Formula & Theory & Remark & Reaction energy with each species adsorbed separately [eV] \\
\hline
CCHCHCC(CHC)CHO(ads) → CCHCCHO(ads) + CCHCHC(ads) on Ru(10-15) & RPBE//rev-vdW-DF2 & not checked against measurements & -0.80 \\
reaction Mo(CH2CHCH2)Cp(CO)2* + O* → Mo(cyclo[CCHCHCHCH])(CH2CHCH2)(CO)2* + OH* on Mo(110) & RPBE//rev-vdW-DF2 & this method puts whole depositions too far uphill & 0.50 \\